Computed values

At the RPBE level, LiSi2 in P-3m1 shows an average volume per atom of 19.1 Å³/atom.